Computed values

Calculations on an O atom (bonded to 2 In and 1 Zn; 3.94 Å from the defect) at an O vacancy (charge 0; the missing O was bonded to 3 In and 1 Zn; nearest metals In at 1.5 Å, In at 2.0 Å, Zn at 2.8 Å, In at 2.8 Å and In at 3.3 Å) in a-InGaZnO4 (low density, 5.24 g/cc) with LAK on r²SCAN geometries (remark: such values missed their lab check; a learned potential made the glass) yield a quadrupole coupling C_Q of ¹⁷O of 3.76 MHz.